DFT results

Task: estimate the MACE-MPA-0 (machine-learned potential) result for a neutral B interstitial in BP (P-6m2) (36-atom cell, P-rich) (remark: doubtful: it includes the strain energy of another functional's geometry).
Answer: formation energy 1.0 eV

Task: estimate the PET-OMat-S (machine-learned potential) result for In_Al in AlMo6Pt (Pm-3, No. 200) (1/4 substitution).
Answer: ΔE_sub 1.9 eV

Task: estimate the DFT-PBEsol result for In3PSb2(010) (Imm2, No. 44) (13.4-Å-thick slab).
Answer: ionization potential (IP) 4.6 eV

Q: What does PET-OMat-S+D3(BJ) (machine-learned potential) give for ordered Ga0.2Al0.8As (Imm2, No. 44)?
A: The θ_D from the mean sound velocity is 367.2 K.